Simulation summary

With LAK, we obtain for an iridium atom occupying a magnesium lattice site in wurtzite magnesium telluride (with 6.25% iridium) a cell spin magnetic moment of 3 μ_B and a largest local magnetic moment (spin contribution) of 1.751 μ_B.
Calculations on a neutral rhodium vacancy in CoIrO8Rh2 [Cmmm, No. 65] (24-atom supercell) with DFT-LDA (remark: doubtful) yield a cell spin magnetic moment of 1.425 μ_B.
Calculations on a neutral Ge vacancy (site 7 of 10) in Ge5Si2 [Cm] (42-atom cell) with r2SCAN meta-GGA (remark: doubtful: the moment doesn't fit the electron count, so bands are partly filled on this k-mesh) yield a cell spin magnetic moment of 1 μ_B and a largest local magnetic moment (spin contribution) of 0.165 μ_B.
With r2SCAN meta-GGA, we obtain for As substituting for Sn in Ca6Sn2NF [I4/mmm] (1 in 6) (remark: doubtful) a cell spin magnetic moment of 0.207 μ_B and a largest local magnetic moment (spin contribution) of 0.005 μ_B.
Calculations on a rhodium atom occupying an osmium lattice site in H6Li4Os [R-3c, No. 167] (1/4 substitution) with GGA-PBEsol (remark: doubtful) yield a cell spin magnetic moment of 0.407 μ_B and a largest local magnetic moment (spin contribution) of 0.093 μ_B.
With r²SCAN+D3(BJ), we obtain for a calcium atom occupying a rubidium lattice site in Br5CsMgRb2 [Immm, No. 71] (1/8 substitution) (remark: doubtful) a cell spin magnetic moment of 0.250 μ_B and a largest local magnetic moment (spin contribution) of 0.048 μ_B.
Calculations on a sulfur atom occupying an antimony lattice site in Mn2Sb2Sr [P-3m1, No. 164] (1/12 substitution) with GGA-PBEsol (remark: doubtful) yield a cell spin magnetic moment of 0.098 μ_B and a largest local magnetic moment (spin contribution) of 3.741 μ_B.
Calculations on a neutral bismuth antisite on the sulfur site in BiKSTe [R3m, No. 160] (28-atom supercell) with DFT-LDA yield a cell spin magnetic moment of 0.921 μ_B and a largest local magnetic moment (spin contribution) of 0.262 μ_B.
Calculations on a neutral barium vacancy (site 2 of 2) in Ba3O9SnTi2 [P-3m1, No. 164] (30-atom supercell) with MS-B86bl yield a cell spin magnetic moment of 1.999 μ_B and a largest local magnetic moment (spin contribution) of 0.484 μ_B.
With r2SCAN meta-GGA, we obtain for Nb substituting for Zn in ilmenite-type ZnGeO3 [R-3] (1 in 8) (remark: doubtful: the moment doesn't fit the electron count, so bands are partly filled on this k-mesh) a cell spin magnetic moment of 2.856 μ_B and a largest local magnetic moment (spin contribution) of 1.509 μ_B.
With GGA-PBEsol, we obtain for Cr substituting for Sn in L12 Pd3Sn [Pm-3m] (1 in 8) (remark: doubtful: the moment doesn't fit the electron count, so bands are partly filled on this k-mesh) a cell spin magnetic moment of 3.738 μ_B and a largest local magnetic moment (spin contribution) of 3.098 μ_B.
With MS-PBEl, we obtain for a neutral iron vacancy (site 4 of 4) in Fe15Ni [Pm-3m, No. 221] (32-atom supercell) (remark: doubtful) a cell spin magnetic moment of 77.65 μ_B.